crystal & symmetry & system & experiment & method & remark & result \\
\hline
CsRbH4N2 & Pm & +3% biaxial strain in the (001) plane & - & PET-MAD-S 1.6+D3(BJ) (machine-learned potential) & - & cell volume per atom 16.6 Å^3/atom \\
CaRh$_{3}$InGe & P$\bar{6}$m2 & - & - & optB88-vdW & doubtful & density of states within about 0.2 eV of the Fermi energy 0.680 states/eV per atom \\
RuPt2RhAl2 & P-4m2 & - & - & DFT (PBEsol) & - & lowest Γ-point phonon frequency excluding acoustic modes (imaginary reported as negative) 84.80 cm-1 \\
Ta$_{4}$Mo$_{3}$ & P6/mmm & - & - & DFT (PBEsol) & - & cell volume per atom 17.1 Å^3/atom \\
NbPtSi & P4/nmm & - & - & MACE-MPA-0 (machine-learned potential) & - & K$_{0}$ 225 GPa \\
CrB-type niobium monoboride & - & +1.5% shear deformation between [001] and [010] & - & DFT (PBEsol) & - & density of states within about 0.2 eV of the Fermi energy 0.237 states/eV per atom; Fermi velocity averaged over the Fermi surface 6.007 10⁵ m/s; energy relative to the unstrained structure 1.598 meV atom⁻¹; σ$_{shear}$ 3.024 GPa \\
Si$_{2}$Ge$_{3}$C & Imm2 & +2.25% shear deformation between [010] and [100] & - & DFT (PBEsol) & without LO-TO splitting & highest phonon wavenumber at q = 0 (without LO–TO splitting) 644 cm-1 \\
Ti2RuSi2 & Immm & +1.6% biaxial strain in the (001) plane & - & hybrid DFT (HSE06) & without LO-TO splitting & highest phonon wavenumber at q = 0 (without LO–TO splitting) 473 cm-1 \\
tantalum diboride & P6$_{3}$/mmc & - & - & r²SCAN-L & - & density of states within about 0.4 eV of the Fermi energy 0.104 states/eV per atom \\
Ti2WRu & Fm-3m & - & - & DFT (PBEsol) & - & density of states within about 0.2 eV of the Fermi energy 0.916 states/eV per atom; Fermi velocity averaged over the Fermi surface 4.973 10⁵ m/s; Voigt–Reuss–Hill shear modulus 68.73 GPa; Hill-averaged Young's modulus 186.5 GPa; C$_{11}$ 335.4 GPa; C$_{12}$ 158.3 GPa \\
Cs$_{2}$RuBr$_{6}$ & Fm$\bar{3}$m & - & - & OFR2 & - & highest spin magnetic moment among all atomic sites 1.398 μ_B \\
SrCaMgTeO6 & Cm & - & - & r²SCAN+D3(BJ)-ATM & doubtful & hole effective mass (harmonic mean over directions) 1.820 m_0 \\
Sr2MgAl2In & Cm & - & - & r²SCAN+SOC & doubtful: it includes the strain energy of another functional's geometry & formation energy from the elements -0.32 eV per atom \\
AlB2N3 & I-4m2 & at 12 GPa & - & PET-MAD-S 1.6 (machine-learned potential) & - & cell volume per atom 7.0 Å^3/atom \\
nickel monogermanide & Pmmn & - & NiGe (Pnma): resistivity 16 μΩ cm (film, germanide formed on Ge at 300-500 C) & DFT (r2SCAN) & - & bulk resistivity at room temperature 13.5 micro-ohm cm \\
CaRhGe$_{3}$ & I4mm & - & - & DFT (PBEsol) & - & lowest Γ-point phonon frequency excluding acoustic modes (imaginary reported as negative) 98.83 cm-1; phonon-induced electrical resistivity parallel to the basal plane at 300 K 32.76 micro-ohm cm; phonon contribution to the c-axis resistivity at 300 K 23.64 micro-ohm cm; λ$_{ep}$ 0.489; electronic mean free path at T = 300 K 6.756 nm \\